Calculated properties

L12 Ni<sub>3</sub>Si; PW91 (remark: doubtful); density of states within about 0.2 eV of the Fermi energy: 0.473 states/eV per atom
monoclinic Mo<sub>2</sub>NbW (space group P2/m, no. 10), lattice fixed to that of TaNbMo<sub>2</sub>; revPBE; density of states within about 0.2 eV of the Fermi energy: 0.462 states/eV per atom; Fermi-surface average of v<sub>F</sub>: 7.228 10⁵ m/s
In4NP2Sb (space group P-4m2), +2.25% shear strain between [001] and [100]; r2SCAN (remark: doubtful); density of states within about 0.2 eV of the Fermi energy: 0.031 states/eV per atom
rhombohedral ordered CdSe<sub>0.5</sub>Te<sub>0.5</sub> (space group R-3m, no. 166); PBEsol; density of states within about 0.2 eV of the Fermi energy: 0.324 states/eV per atom; Fermi-surface average of v<sub>F</sub>: 4.585 10⁵ m/s
NaLiTi2O4 (space group C2/m); PBEsol; density of states within about 0.2 eV of the Fermi energy: 0.440 states/eV per atom
fcc Ag; revTPSS; density of states within about 0.2 eV of the Fermi energy: 0.262 states/eV per atom; Fermi-surface average of v<sub>F</sub>: 14.22 10⁵ m/s
trigonal CuPtSn<sub>2</sub> (space group P-3m1, no. 164), (0001)-plane biaxial strain: +1%; WC; density of states within about 0.2 eV of the Fermi energy: 0.392 states/eV per atom; Fermi-surface average of v<sub>F</sub>: 9.040 10⁵ m/s; strain energy: 2.156 meV/atom; average in-plane normal stress (+ tensile, − compressive): 1.636 GPa
orthorhombic CoMnNiPd (space group Pmmm, no. 47), (100)-plane biaxial strain: -3%; PBEsol; density of states within about 0.2 eV of the Fermi energy: 1.309 states/eV per atom; Fermi-surface average of v<sub>F</sub>: 2.341 10⁵ m/s; spin polarisation in the vicinity of the Fermi level: -0.08 %; max. atomic spin moment m<sub>s</sub>: 2.970 μB; strain energy: 17.23 meV/atom; average in-plane normal stress (+ tensile, − compressive): -8.050 GPa
monoclinic GeNiRuSi (space group Pm, no. 6), lattice fixed to that of CoNiGeSi; MS2 (remark: doubtful); density of states within about 0.2 eV of the Fermi energy: 0.145 states/eV per atom
trigonal CSi<sub>2</sub> (space group P3m1, no. 156); RPBE; density of states within about 0.2 eV of the Fermi energy: 0.179 states/eV per atom
tetragonal ordered HgTe<sub>0.5</sub>S<sub>0.5</sub> (space group P4/mmm, no. 123); PBE; density of states within about 0.2 eV of the Fermi energy: 0.502 states/eV per atom; Fermi-surface average of v<sub>F</sub>: 6.276 10⁵ m/s
hexagonal MgTl<sub>3</sub> (space group P6<sub>3</sub>/mmc, no. 194), +3% strain along [11-20], no Poisson relaxation; LDA (remark: doubtful); density of states within about 0.2 eV of the Fermi energy: 0.442 states/eV per atom
cubic Si<sub>3</sub>Y (space group Pm-3m, no. 221), at 10 gigapascals; PBE (remark: doubtful); density of states within about 0.2 eV of the Fermi energy: 0.456 states/eV per atom
FeCoNi2B2 (space group Fmm2); WC; density of states within about 0.2 eV of the Fermi energy: 0.931 states/eV per atom; spin polarisation in the vicinity of the Fermi level: -37.60 %; max. atomic spin moment m<sub>s</sub>: 1.982 μB
Ge2C (space group P-3m1); SCAN; density of states within about 0.2 eV of the Fermi energy: 0.235 states/eV per atom
trigonal AuCuSn<sub>2</sub> (space group P-3m1, no. 164), (0001)-plane biaxial strain: +1.6%; LDA; density of states within about 0.2 eV of the Fermi energy: 0.314 states/eV per atom; Fermi-surface average of v<sub>F</sub>: 11.64 10⁵ m/s; strain energy: 5.694 meV/atom; average in-plane normal stress (+ tensile, − compressive): 2.734 GPa
CsCl-type BeNi; revPBE; density of states within about 0.2 eV of the Fermi energy: 0.507 states/eV per atom; Fermi-surface average of v<sub>F</sub>: 4.393 10⁵ m/s
monoclinic S<sub>2</sub>Se<sub>2</sub>SnW (space group Cm, no. 8); LDA; density of states within about 0.2 eV of the Fermi energy: 0.257 states/eV per atom
L12 MnZn3 (space group Pm-3m), on the lattice of TiZn3; LDA; density of states within about 0.2 eV of the Fermi energy: 0.620 states/eV per atom; Fermi-surface average of v<sub>F</sub>: 4.770 10⁵ m/s; spin polarisation in the vicinity of the Fermi level: -30.72 %; max. atomic spin moment m<sub>s</sub>: 2.848 μB; vs experimental value: unstrained MnZn3 (α): ordered moment = 2.5 μB (for Mn, neutron diffraction)
BiRuO3 (space group R3c); PBE; density of states within about 0.2 eV of the Fermi energy: 0.695 states/eV per atom; isotropic shear modulus μ (Hill approximation): 52.56 GPa; E<sub>VRH</sub>: 140.5 GPa; stiffness matrix element C11: 267.0 GPa; stiffness matrix element C12: 187.3 GPa; stiffness matrix element C13: 98.81 GPa
rhombohedral CIn<sub>2</sub>O (space group R-3m, no. 166); PBEsol; density of states within about 0.2 eV of the Fermi energy: 0.189 states/eV per atom; Fermi-surface average of v<sub>F</sub>: 4.985 10⁵ m/s
PdNi3GeSi3 (space group Pm), -2.25% biaxial strain in the (100) plane, other dimensions held; PBE; density of states within about 0.2 eV of the Fermi energy: 0.278 states/eV per atom; strain energy: 14.89 meV/atom; average in-plane normal stress (+ tensile, − compressive): -8.407 GPa
cubic Ag<sub>2</sub>GeZn (space group Fm-3m, no. 225), lattice fixed to that of LiAg<sub>2</sub>Ge; PW91; density of states within about 0.2 eV of the Fermi energy: 0.313 states/eV per atom; Fermi-surface average of v<sub>F</sub>: 9.759 10⁵ m/s
trigonal CGe<sub>4</sub>Si<sub>3</sub> (space group P3m1, no. 156); MS2; density of states within about 0.2 eV of the Fermi energy: 0.078 states/eV per atom